Computed values

Task: estimate the LDA result for Mn2Ni2PdPt (P4/mmm) (at 4 GPa) (remark: doubtful).
Answer: magnetocrystalline anisotropy energy (positive for an easy axis) 0.318 meV per atom and uniaxial magnetocrystalline anisotropy constant Ku (positive for easy axis) 4.220 MJ/m³

Q: What does PBEsol give for FeMnPt2 (Pmmm) (remark: not the ground state)?
A: The magnetocrystalline anisotropy energy (positive for an easy axis) is -1.123 meV per atom, the uniaxial magnetocrystalline anisotropy constant Ku (positive for easy axis) is -13.08 MJ/m³, the orbital magnetic moment of the most magnetic element is 0.037 μB, the Poisson's ratio (Voigt–Reuss–Hill average) is 0.299, the longitudinal wave velocity of the polycrystalline aggregate is 4.453 km/s and the polycrystalline transverse sound velocity is 2.384 km/s.

Task: estimate the LDA result for Fe4IrRhSi2 (P-4m2) (remark: doubtful).
Answer: magnetocrystalline anisotropy energy (positive for an easy axis) -0.002 meV per atom and uniaxial magnetocrystalline anisotropy constant Ku (positive for easy axis) -0.026 MJ/m³

Task: estimate the LDA result for CCoMn2Zn (P4/mmm) (remark: doubtful).
Answer: magnetocrystalline anisotropy energy (positive for an easy axis) 0.227 meV per atom, uniaxial magnetocrystalline anisotropy constant Ku (positive for easy axis) 3.570 MJ/m³ and orbital magnetic moment of the most magnetic element 0.068 μB

Q: What does LDA give for MnNiPd2 (P4/mmm) (remark: not the ground state; doubtful)?
A: The magnetocrystalline anisotropy energy (positive for an easy axis) is -0.007 meV per atom and the uniaxial magnetocrystalline anisotropy constant Ku (positive for easy axis) is -0.084 MJ/m³.

Task: estimate the PBEsol result for Ag3Ni (P4/nmm) (remark: doubtful: the differences between the cells may be largely numerical noise or rounding).
Answer: magnetocrystalline anisotropy energy (positive for an easy axis) -0.005 meV per atom and uniaxial magnetocrystalline anisotropy constant Ku (positive for easy axis) -0.058 MJ/m³

Task: estimate the PBEsol result for Co3Hf2Mn (R-3m) (-0.5% biaxial strain in the (0001) plane) (remark: doubtful).
Answer: magnetocrystalline anisotropy energy (positive for an easy axis) -0.248 meV per atom and uniaxial magnetocrystalline anisotropy constant Ku (positive for easy axis) -3.039 MJ/m³

Q: What does PBEsol give for Co4GaNi3 (I4/mmm) (on the lattice of Pt4Ni3Ga) (remark: doubtful)?
A: The magnetocrystalline anisotropy energy (positive for an easy axis) is 0.012 meV per atom and the uniaxial magnetocrystalline anisotropy constant Ku (positive for easy axis) is 0.142 MJ/m³.

Task: estimate the PBEsol result for FePt2Zn (P4/mmm) (-1.2% biaxial strain in the (001) plane) (remark: doubtful).
Answer: magnetocrystalline anisotropy energy (positive for an easy axis) 0.195 meV per atom and uniaxial magnetocrystalline anisotropy constant Ku (positive for easy axis) 2.301 MJ/m³

Task: estimate the PBEsol result for AuFe2NW (P4/mmm) (remark: not the ground state; doubtful).
Answer: magnetocrystalline anisotropy energy (positive for an easy axis) 0.391 meV per atom and uniaxial magnetocrystalline anisotropy constant Ku (positive for easy axis) 5.120 MJ/m³

Q: What does PBEsol give for CrCu5P (P4/mmm) (remark: not the ground state; doubtful)?
A: The magnetocrystalline anisotropy energy (positive for an easy axis) is -0.012 meV per atom and the uniaxial magnetocrystalline anisotropy constant Ku (positive for easy axis) is -0.155 MJ/m³.

Q: What does PBEsol give for CoCu5 (P4/mmm) (remark: doubtful)?
A: The magnetocrystalline anisotropy energy (positive for an easy axis) is 0.049 meV per atom and the uniaxial magnetocrystalline anisotropy constant Ku (positive for easy axis) is 0.704 MJ/m³.

Task: estimate the PBEsol result for AlGaIr4Ni2 (P4/mmm) (remark: doubtful).
Answer: magnetocrystalline anisotropy energy (positive for an easy axis) 0.017 meV per atom and uniaxial magnetocrystalline anisotropy constant Ku (positive for easy axis) 0.215 MJ/m³

Task: estimate the LDA result for MnTe5 (Cmmm) (remark: not the ground state; doubtful).
Answer: magnetocrystalline anisotropy energy (positive for an easy axis) 0.067 meV per atom

Task: estimate the PBEsol result for ScMnPt2 (P4/mmm) (-2.4% biaxial strain in the (001) plane) (remark: doubtful).
Answer: magnetocrystalline anisotropy energy (positive for an easy axis) 0.565 meV per atom, uniaxial magnetocrystalline anisotropy constant Ku (positive for easy axis) 6.045 MJ/m³ and strain energy 15.10 meV per atom

Task: estimate the LDA result for Ni2Cu (P-3m1) (+1.5% biaxial strain in the (0001) plane) (remark: doubtful: differences from other cells or methods may come from unequal k-meshes, smearings or other settings).
Answer: magnetocrystalline anisotropy energy (positive for an easy axis) -0.064 meV per atom and uniaxial magnetocrystalline anisotropy constant Ku (positive for easy axis) -0.977 MJ/m³

Task: estimate the WC result for AuFeY2 (P4/mmm) (+1.5% biaxial strain in the (001) plane) (remark: doubtful: differences from other cells or methods may come from unequal k-meshes, smearings or other settings).
Answer: magnetocrystalline anisotropy energy (positive for an easy axis) -0.186 meV per atom and uniaxial magnetocrystalline anisotropy constant Ku (positive for easy axis) -1.430 MJ/m³

Q: What does PBEsol give for Co3Fe3Pd2 (P4mm) (remark: doubtful)?
A: The magnetocrystalline anisotropy energy (positive for an easy axis) is 0.035 meV per atom and the uniaxial magnetocrystalline anisotropy constant Ku (positive for easy axis) is 0.467 MJ/m³.

Q: What does PBEsol give for Co2NiRh (Pmm2) (remark: doubtful: the differences between the cells may be largely numerical noise or rounding)?
A: The magnetocrystalline anisotropy energy (positive for an easy axis) is -0.015 meV per atom and the uniaxial magnetocrystalline anisotropy constant Ku (positive for easy axis) is -0.205 MJ/m³.

Task: estimate the PBEsol result for AsCrCu5 (P4/mmm) (remark: not the ground state; doubtful).
Answer: magnetocrystalline anisotropy energy (positive for an easy axis) -0.012 meV per atom

Task: estimate the PBEsol result for MnPbSc (P4/nmm) (on the lattice of ScMnGe) (remark: doubtful).
Answer: magnetocrystalline anisotropy energy (positive for an easy axis) 0.574 meV per atom and uniaxial magnetocrystalline anisotropy constant Ku (positive for easy axis) 5.724 MJ/m³

Task: estimate the PBEsol result for CoNiPt2 (P4/mmm) (remark: doubtful).
Answer: magnetocrystalline anisotropy energy (positive for an easy axis) 0.921 meV per atom and uniaxial magnetocrystalline anisotropy constant Ku (positive for easy axis) 11.46 MJ/m³

Q: What does PBEsol give for CoIr2Y2 (Immm) (at 15 GPa) (remark: doubtful)?
A: The magnetocrystalline anisotropy energy (positive for an easy axis) is 0.202 meV per atom and the uniaxial magnetocrystalline anisotropy constant Ku (positive for easy axis) is 1.887 MJ/m³.

Task: estimate the PBEsol result for PdNi2 (P-3m1) (-0.75% biaxial strain in the (0001) plane) (remark: doubtful).
Answer: magnetocrystalline anisotropy energy (positive for an easy axis) 0.080 meV per atom and uniaxial magnetocrystalline anisotropy constant Ku (positive for easy axis) 1.072 MJ/m³